First-principles data

We ran r2SCAN-D4//PBE0-D3(BJ) on the gas-phase reaction GeCl3(NH2) → GeCl3 + NH2 (remark: not checked against measurements) and found that its ΔH_diss(298 K) of the bond is 324.1 kJ mol⁻¹.
When the gas-phase reaction GeMe2Cl2 → GeMe2Cl + Cl is calculated with CCSD(T)//PBE0-D3(BJ), the ΔH_diss(298 K) of the bond is 415.1 kJ mol⁻¹.
We ran ωB97M(2)//PBE0-D3(BJ) on the gas-phase reaction AlH2I → AlHI + H (remark: not checked against measurements) and found that its ΔH_diss(298 K) of the bond is 346.5 kJ mol⁻¹.
When the gas-phase reaction TaF4Cl → TaF3Cl + F is calculated with PBE0-D3(BJ), the ΔH_diss(298 K) of the bond is 554.8 kJ mol⁻¹ and the molar reaction entropy Δ_rS_m at 298 K and 1 bar is 152 J/(mol K).
When the gas-phase reaction IrH(PF3)4 → IrH(PF3)3 + PF3 is calculated with r2SCAN-D4//PBE0-D3(BJ) (remark: not checked against measurements), the ΔH_diss(298 K) of the bond is 177.3 kJ mol⁻¹.
When the gas-phase reaction Zn(acac)2(NH3) → Zn(acac)2 + NH3 (acac: acetylacetonato) is calculated with ωB97M-V//PBE0-D3(BJ) (remark: not checked against measurements), the ΔH_diss(298 K) of the bond is 34.1 kJ mol⁻¹, the G(products) − G(reactants) at 298 K and 1 bar is 2 kJ mol⁻¹, the G(products) − G(reactants) at 500 K and 1 bar is -22 kJ mol⁻¹ and the G(products) − G(reactants) at 700 K and 1 bar is -46 kJ mol⁻¹.
When the gas-phase reaction Sn(triaz)2 → Sn(triaz) + triaz (triaz: 1,3-diisopropyltriazenido) is calculated with PBE0-D3(BJ) (remark: not checked against measurements), the ΔH_diss(298 K) of the bond is 273.4 kJ mol⁻¹ and the molar reaction entropy Δ_rS_m at 298 K and 1 bar is 230 J/(mol K).
When the gas-phase reaction TaF4Br → TaF3Br + F is calculated with CCSD(T)//PBE0-D3(BJ), the ΔH_diss(298 K) of the bond is 572.2 kJ mol⁻¹.
When the gas-phase reaction SiMe3(NMe2) → SiMe3 + NMe2 is calculated with PBE0-D3(BJ) (remark: not checked against measurements), the ΔH_diss(298 K) of the bond is 374.0 kJ mol⁻¹ and the molar reaction entropy Δ_rS_m at 298 K and 1 bar is 185 J/(mol K).
We ran ωB97M(2)//PBE0-D3(BJ) on the gas-phase reaction MoOF3 → MoOF2 + F and found that its ΔH_diss(298 K) of the bond is 451.4 kJ mol⁻¹.
We ran ωB97M(2)//PBE0-D3(BJ) on the gas-phase reaction TaCpCl4 → TaCpCl3 + Cl and found that its ΔH_diss(298 K) of the bond is 326.8 kJ mol⁻¹.
When the gas-phase reaction Ba(hfac)2 → Ba(hfac) + hfac (hfac: hexafluoroacetylacetonato) is calculated with PBE0-D3(BJ) (remark: not checked against measurements), the ΔH_diss(298 K) of the bond is 459.1 kJ mol⁻¹ and the molar reaction entropy Δ_rS_m at 298 K and 1 bar is 194 J/(mol K).
When the gas-phase reaction In(OH) → In + OH is calculated with CCSD(T)//PBE0-D3(BJ) (remark: not checked against measurements; spin-orbit coupling is treated only roughly), the ΔH_diss(298 K) of the bond is 390.7 kJ mol⁻¹.
We ran r2SCAN-D4//PBE0-D3(BJ) on the gas-phase reaction GaMe2(OMe) → GaMe2 + OMe (remark: not checked against measurements) and found that its ΔH_diss(298 K) of the bond is 374.5 kJ mol⁻¹.
When the gas-phase reaction WF5(OSiMe3) → WF5 + OSiMe3 is calculated with ωB97M-V//PBE0-D3(BJ) (remark: not checked against measurements; unsure, as CCSD(T) disagrees), the ΔH_diss(298 K) of the bond is 436.8 kJ mol⁻¹, the G(products) − G(reactants) at 298 K and 1 bar is 380 kJ mol⁻¹, the G(products) − G(reactants) at 500 K and 1 bar is 339 kJ mol⁻¹ and the G(products) − G(reactants) at 700 K and 1 bar is 300 kJ mol⁻¹.
When the gas-phase reaction Li(OH) → Li + OH is calculated with ωB97M(2)//PBE0-D3(BJ) (remark: not checked against measurements), the ΔH_diss(298 K) of the bond is 423.9 kJ mol⁻¹.
We ran PBE0-D3(BJ) on the gas-phase reaction Co(dmae)3 → Co(dmae)2 + dmae (dmae: 2-dimethylaminoethoxo) (remark: not checked against measurements; a ground state's spin is unsure) and found that its ΔH_diss(298 K) of the bond is 147.0 kJ mol⁻¹ and its molar reaction entropy Δ_rS_m at 298 K and 1 bar is 201 J/(mol K).
When the gas-phase reaction Pb(OMe)4 → Pb(OMe)3 + OMe is calculated with CCSD(T)//PBE0-D3(BJ) (remark: not checked against measurements; the program warned about an electronic state), the ΔH_diss(298 K) of the bond is 189.3 kJ mol⁻¹.
We ran ωB97M(2)//PBE0-D3(BJ) on the gas-phase reaction Si(SiMe3)Cl3 → SiCl3 + SiMe3 and found that its ΔH_diss(298 K) of the bond is 351.5 kJ mol⁻¹.
We ran ωB97M(2)//PBE0-D3(BJ) on the gas-phase reaction ZnF(OH) → ZnF + OH (remark: not checked against measurements) and found that its ΔH_diss(298 K) of the bond is 407.4 kJ mol⁻¹.
We ran ωB97M(2)//PBE0-D3(BJ) on the gas-phase reaction GaHBr2 → GaBr2 + H (remark: not checked against measurements) and found that its ΔH_diss(298 K) of the bond is 318.0 kJ mol⁻¹.
We ran ωB97M-V//PBE0-D3(BJ) on the gas-phase reaction Co(MeCp)(C2H4)2 → Co(MeCp)(C2H4) + C2H4 (remark: this method missed its lab check; unsure, as CCSD(T) disagrees) and found that its ΔH_diss(298 K) of the bond is 48.4 kJ mol⁻¹, its G(products) − G(reactants) at 298 K and 1 bar is -12 kJ mol⁻¹, its G(products) − G(reactants) at 500 K and 1 bar is -52 kJ mol⁻¹ and its G(products) − G(reactants) at 700 K and 1 bar is -91 kJ mol⁻¹.
When the gas-phase reaction Ti(nPr)4 → Ti(nPr)3 + nPr is calculated with ωB97M-V//PBE0-D3(BJ), the ΔH_diss(298 K) of the bond is 244.5 kJ mol⁻¹, the G(products) − G(reactants) at 298 K and 1 bar is 188 kJ mol⁻¹, the G(products) − G(reactants) at 500 K and 1 bar is 148 kJ mol⁻¹ and the G(products) − G(reactants) at 700 K and 1 bar is 108 kJ mol⁻¹.
When the gas-phase reaction FeCpI(CO)2 → FeI(CO)2 + Cp is calculated with r2SCAN-D4//PBE0-D3(BJ) (remark: not checked against measurements; a ground state's spin is unsure), the ΔH_diss(298 K) of the bond is 327.1 kJ mol⁻¹.